Simulation summary

beryllium-doped Hf0.5Zr0.5O2, antipolar orthorhombic phase (Pbca), 3.12% of cation sites doped, 1.56% of oxygen sites vacant as compensation, clamped to the polar phase's (001) plane at 0% biaxial strain, in its own lowest orientation, one quasi-random Zr16Hf15BeO63 cell / r2SCAN+rVV10 / mean Be charge state from Bader partitioning, positive for electron loss 1.76 e / mean Hf charge state from Bader partitioning, positive for electron loss 2.73 e / mean Zr charge state from Bader partitioning, positive for electron loss 2.69 e / mean O charge state from Bader partitioning, positive for electron loss -1.36 e